Calculated properties

BaBi (P-6m2) by GGA-PBEsol → formation enthalpy -0.87 eV per atom